Simulation summary

Crystal & Symmetry & System & Method & Remark & Result \\
\hline
B$_2$O$_6$SrY & R$\bar{3}$ & - & MACE-MPA-0 (machine-learned potential) & - & bulk modulus 76 GPa \\
ZrTe (zirconium monotelluride) & P4/nmm & - & PET-OMat-S (machine-learned potential) & - & lowest optical phonon at the zone centre (negative if imaginary) 65.49 cm⁻¹ \\
BaCa$_2$Sb$_2$ & P$\bar{3}$m1 & - & EV93 & - & hole mass (harmonic mean over directions) 0.609 m_e \\
BiCsS$_2$ & R3m & - & mTASK & - & mean electron mass 0.31 electron masses \\
K$_2$PdS$_2$ & Immm & - & HSE06@PBE & - & theoretical smallest direct gap 2.851 eV \\
Hf$_3$Pd$_2$Ti & P4mm & - & r²SCAN & - & resistivity from phonons at 300 K (in the basal plane) 18.69 μΩ cm; resistivity from phonons at 300 K (along c) 30.87 μΩ cm; electron-phonon coupling constant λ 0.389; electrons' mean free path at 300 K 7.163 nm \\
AuNi$_5$ & P4/mmm & - & EAM (force field) & without LO-TO splitting & top optical phonon 291 cm⁻¹ \\
HNa$_2$P & I4mm & - & r²SCAN & - & density 1.616 g/cm³; mean distance to the nearest neighbour 1.970 Å; lattice constant a 4.992 Å; lattice constant c 6.429 Å; mean distance from the P site to its first shell of neighbours 1.434 Å \\
Ba$_2$HfS$_4$ & I4/mmm & - & r²SCAN & - & static permittivity 31.3 \\
P$_3$PbSbSn$_2$Zn & P1 & biaxially strained by +1% in the (100) plane, cell otherwise fixed & GAM & without LO-TO splitting & top optical phonon 306 cm⁻¹ \\
Al$_4$Ge$_2$LaNi & R$\bar{3}$m & -2% equibiaxial strain in (0001) & vdW-DF-C09 & - & density of states within about 0.2 eV of the Fermi level 0.228 states/eV per atom \\
BGaTi$_3$ & Pm$\bar{3}$m & - & GGA-PBEsol & - & highest zone-centre vibration of the computed cell 734.1 cm⁻¹ \\